Computed values

Calculations on chalcopyrite AgGaS2 (I-42d) with PBEsol yield a formation enthalpy of -0.52 eV per atom. Measurements on AgGaS2 (I-42d) find a formation enthalpy of -302.8 kJ/mol (298 K, EMF).